Calculated properties

gaseous Te(SH)⁻, singlet, anion of: (sulfanyl)tellurium / ωB97X-D3(BJ) / Te–S distance: 2.438 Å